First-principles data

HSE06-D3(BJ)//r2SCAN+rVV10 with a ωB97M-V cluster correction predicts that the etch step (*O)2SiF2 + HF(g) + H2O(g) → (*O)SiF3 + *OH + H2O(g) (HF breaking the Si-O back bond, with H2O as the proton's relay) on α-quartz SiO2(0001) with 9.7 F per nm² (1.44 nm² cell) (remark: r2SCAN+rVV10 missed its lab check on barriers; a barrierless path may exist; the saddle may be that of another motion) has an E$_{act}$ (adsorbed reactants → TS) of 0.88 eV, a transition-state energy relative to the separated reactants of 0.15 eV and a reverse barrier height measured from the adsorbed product state of 0.66 eV.